Calculated properties

| Compound | System | Functional | Remark | Result |
|---|---|---|---|---|
| Cl on O's site in amorphous In-Zn oxide (In:Zn = 5:1) | charge +1, as a chloride ion, with Cl bonded to In at 2.72 Å, Zn at 2.76 Å, In at 2.90 Å | DFT (r2SCAN) | a learned potential made the glass; it settled at another place or with other bonds | highest harmonic wavenumber of the defect with the host atoms frozen 200 1/cm; atoms-in-molecules (AIM) charge on that chlorine atom -0.71 e |
| a-InGaZnO (In:Ga:Zn = 5:1:6) with one O atom replaced by Cl | charge +1, as a chloride ion, with Cl bonded to Zn at 2.28 Å, In at 2.78 Å, Zn at 2.81 Å | DFT (r2SCAN) | a learned potential made the glass | highest harmonic wavenumber of the defect with the host atoms frozen 261 1/cm; atoms-in-molecules (AIM) charge on that chlorine atom -0.68 e |
| F on O's site in amorphous In-Ga-Zn oxide (In:Ga:Zn = 3:1:2) | charge +1, as a fluoride ion, with F bonded to In at 2.12 Å, In at 2.32 Å, In at 2.40 Å, In at 2.43 Å | DFT (r2SCAN) | a learned potential made the glass | highest harmonic wavenumber of the defect with the host atoms frozen 423 1/cm; atoms-in-molecules (AIM) charge on that fluorine atom -0.80 e |